Crystal  Symmetry  Method  Remark  Net moment [μB/atom]
triclinic In2SiS3  P-1  r2SCAN+rVV10  -  0.00
Pr4Sc5Rh7O24  P1  r2SCAN  4f moments left out  0.00
trigonal Li15Mg6Cu15Sb4  P-3m1  PBEsol  -  0.00
cubic IrAsTe  P213  r2SCAN  -  0.00
Sr9MgSi10P20  I-4  r2SCAN+rVV10  -  0.00
Rb2PtS  Cmcm  HSE06  -  0.00
cubic Th4SbTe3  Pm-3m  PBEsol  -  0.00
hexagonal CaPtAs  P63/mmc  r2SCAN  -  0.00